DFT results

DFT (PBE) predicts that C1 Si1 [P3m1, no. 156] has an energy relative to the P63mc phase of 0.96 meV/atom.